First-principles data

PBEsol gives Ga6As5N [P31m] an energy of mixing from GaN and GaAs in the P63mc structure of 78.65 meV/atom.